According to SevenNet-0 (machine-learned potential), a (110)-oriented L10 FeNi surface (slab thickness = 7.0 Å) has a surface energy γ of 2.0 J m-2.